## a-SiO$_{2}$ with an OH site density of 4.1 sites/nm², reaction O-H* + HfCl4 → O-HfCl3* + HCl at a full inhibitor layer of (dimethylamino)dimethyl(octyl)silane (bound by SiMe2(nOct)(NMe2) + H* → SiC10H23* + C2H7N; 2.8 per nm²), less one molecule per cell,, at a gas pressure of 10 Pa, in a 1.45 nm² simulation cell
transition-state theory on optB88-vdW//r²SCAN+rVV10 results
remark: not checked against measurements; an unconfirmed saddle; one patch of a glass that a learned potential made; the reference layer relaxed to a lower form; the slab has a lower form; with estimated vibrations
Arrhenius activation energy for reaction from the adsorbed state (250 °C): 0.79 eV
log10[k(250 °C)/s⁻¹] for the adsorbed precursor state reacting: 5.5
log10 of the back-reaction rate constant in s⁻¹ at 250 °C: 12.1
log10 of the reaction probability per impingement at T = 250 °C: -2.8

## a-HfO$_{2}$ with an OH site density of 6.7 sites/nm², reaction O-H* + MoO2Cl2 → O-MoO2Cl* + HCl at a full inhibitor layer of bis(dimethylamino)dimethylsilane (bound by SiMe2(NMe2)2 + H* → SiC4H12N* + C2H7N; 1.7 per nm²), less one molecule per cell,, at a gas pressure of 10 Pa, in a 1.19 nm² simulation cell
transition-state theory on optB88-vdW//r²SCAN+rVV10 results
remark: not checked against measurements; a lower path may exist; from a constrained structure, not a true saddle; includes a rearrangement of the surface; one patch of a glass that a learned potential made; the top may be a constrained point on the way into the layer; with estimated vibrations
Arrhenius activation energy for reaction from the adsorbed state (400 °C): 0.83 eV
log10[k(400 °C)/s⁻¹] for the adsorbed precursor state reacting: 7.0
log10 of the back-reaction rate constant in s⁻¹ at 400 °C: 9.4
log10 of the reaction probability per impingement at T = 400 °C: -0.3

## clean TiN(100), reaction Y(MeCp)3 → C18H20Y* + H* (by C-H scission, on the surface's metal atoms; Y(MeCp)3 = tris(methylcyclopentadienyl)yttrium) at a full inhibitor layer of aniline (bound by aniline → C6H6N* + ½ H2; 4.5 per nm²), at a gas pressure of 10 Pa, in a 1.78 nm² simulation cell
transition-state theory on optB88-vdW//r²SCAN+rVV10 results
remark: not checked against measurements; a higher saddle may lie on the way; from a constrained structure, not a true saddle; with estimated vibrations
Arrhenius activation energy for reaction from the adsorbed state (250 °C): 3.16 eV
log10[k(250 °C)/s⁻¹] for the adsorbed precursor state reacting: -17.1
log10 of the reaction probability per impingement at T = 250 °C: -29.1

## clean W(110) surface, reaction MoF6 → MoF5* + F* at a full inhibitor layer of aniline (bound by aniline → C6H6N* + ½ H2; 2.7 per nm²), less one molecule per cell,, at a gas pressure of 10 Pa, in a 1.48 nm² simulation cell
transition-state theory on optB88-vdW//r²SCAN+rVV10 results
remark: not checked against measurements; an unconfirmed saddle; with estimated vibrations
Arrhenius activation energy for reaction from the adsorbed state (400 °C): 0.17 eV
log10[k(400 °C)/s⁻¹] for the adsorbed precursor state reacting: 12.0
log10 of the back-reaction rate constant in s⁻¹ at 400 °C: 11.4
log10 of the forward rate per site in s⁻¹ at 400 °C, ignoring the reverse reaction: 4.1

## bare Ru(0001), reaction Ru(EtCp)2 → C14H17Ru* + H* (by C-H scission; Ru(EtCp)2 = bis(ethylcyclopentadienyl)ruthenium) at a full inhibitor layer of phenol (bound by phenol → C6H5O* + ½ H2; 2.5 per nm²), 1.57 nm² cell, gas at 10 Pa
transition-state theory on optB88-vdW//r²SCAN+rVV10 results
remark: not checked against measurements; the inhibitors move aside, over an unknown barrier; with estimated vibrations
Arrhenius activation energy for reaction from the adsorbed state (250 °C): 2.06 eV
log10[k(250 °C)/s⁻¹] for the adsorbed precursor state reacting: -7.0
log10 of the back-reaction rate constant in s⁻¹ at 250 °C: 7.0
log10 of the reaction probability per impingement at T = 250 °C: -15.6

## amorphous Si$_{3}$N$_{4}$ film surface with NH$_{2}$ and NH site densities of 4.3 and 4.3 nm⁻², respectively, reaction N-H* + MoCl5 → N-MoCl4* + HCl at a full inhibitor layer of phenol (bound by phenol → C6H5O* + H*; 1.7 per nm²), less one molecule per cell,, at a gas pressure of 10 Pa, in a 1.16 nm² simulation cell
transition-state theory on optB88-vdW//r²SCAN+rVV10 results
remark: not checked against measurements; its edge-sharing tetrahedra may be unusually reactive; its electronic state is in doubt; one patch of a glass that a learned potential made; the slab has a lower form; with estimated vibrations
Arrhenius activation energy for reaction from the adsorbed state (400 °C): 0.69 eV
log10[k(400 °C)/s⁻¹] for the adsorbed precursor state reacting: 8.0